Simulation summary

compound; space group; system; functional; remark; calculated E_gap [eV]; measured
Sr2PtSn6; P-3m1; (0001) surface, 6.0 Å film; HSE06 hybrid DFT; -; 0.00; -
TaWGe; P-62m; (10-10) slab, 18.3 Å thin film; HSE06 hybrid DFT; -; 0.00; -
rubidium tetrachlorochromate(II); I4/mmm; (100) slab, 9.9 Å thin film; HSE06 hybrid DFT; doubtful; 0.69; -
CaAu2Al; Pnma; -; DFT-LDA; -; 0.00; -
ordered Mg0.8Zn0.2Se; R3m; (11-20) slab, 6.2 Å thin film; N12-SX; -; 3.54; -
Nb3B2; P4/mbm; (101) slab, 5.8 Å thin film; HSE06 hybrid DFT; -; 0.00; bulk Nb3B2 (P4/mbm): band gap 0 eV (metallic, no gap)
Al6P5As; C2; -; GW (G0W0 from r²SCAN); -; 2.42; -
HfNb2WC4; Cm; -; r²SCAN+SOC; -; 0.00; -
Sr2NbO4; I4/mmm; (100) slab, 6.0 Å thin film; TASK; -; 0.00; -
Mg3S2Se; Immm; (100) surface, 3.7 Å film; HSE06 hybrid DFT; -; 3.02; -
Cd2HgO3; R-3m; (10-10) slab, 5.9 Å thin film; r²SCAN+D4; -; 0.31; -
Sr2Ru3O8; C2/m; -; HSE06 hybrid DFT; doubtful; 0.87; -
Ca4ZnO5; I4; (110) slab, 10.4 Å thin film; HISS; -; 3.92; -
MnSbSe2Br; Pnma; -; GGA-PBEsol; not the ground state; 0.35; -
Fe7Co; I4/mmm; (100) slab, 5.9 Å thin film; HSE06 hybrid DFT; -; 0.00; -
CaMg2Hf9N3; P-3m1; -; HSE06 hybrid DFT; -; 0.00; -
Ba4SbBr5; C2/m; (110) slab, 9.5 Å thin film; HSE06 hybrid DFT; -; 2.21; -
RhPdZnGa; P4mm; -; HSE12; -; 0.00; -
SrCaAuN; Cmcm; (110) slab, 10.8 Å thin film; SCAN; -; 0.28; -
SrSbS2I; P21/m; (110) slab, 16.8 Å thin film; HSE06 hybrid DFT; doubtful: the cells may differ in a second way, such as a distortion that only some of them made, so their differences needn't come from the stated change; 2.65; -
Ca3Ga2Ge2; Immm; (010) slab, 11.1 Å thin film; HSE06 hybrid DFT; -; 0.00; -
TaMo; P4/nmm; (100) surface, 8.0 Å film; HSE12s; -; 0.00; -
Hf3Rh2NiGa3; P-62m; (10-10) slab, 12.3 Å thin film; r²SCAN+rVV10; -; 0.00; -
AuCu2Sn4; R-3m; (0001) slab, 8.9 Å thin film; HSE06 hybrid DFT; -; 0.00; -
Sc2MnCo2Al; C2/m; -; GGA-PBEsol; -; 0.00; -
ZrAgAl; Cmcm; (010) slab, 8.0 Å thin film; HISS; -; 0.00; -
PbBi2Po4; R-3m; sheet, 2 layers thick; HISS; -; 0.62; -
TaNbO5; Pmc21; -; BLYP; -; 2.50; -
ordered Ba0.5Sr0.5Se0.5Te0.5; R3m; -; r²SCAN-L; -; 2.00; -
TiCo2NiSi2; Pmn21; -; HISS; -; 0.00; -
K2PtI2Br2; Cmmm; -; DFT-LDA; -; 0.95; -
WV3Se8; Cm; -; v2-sregTM; -; 0.00; -